Simulation summary

triclinic Nb8As5P3 (#1)
functional: DFT (LDA)
remark: doubtful: it includes the strain energy of another functional's geometry
formation energy referenced to the I41md phases of NbP and NbAs: 11.56 meV atom⁻¹